## As2In3P [C2221, No. 20]
BLYP results
remark: doubtful: it includes the strain energy of another functional's geometry
total energy with respect to the I-4m2-ordered phase: -1.450 meV/atom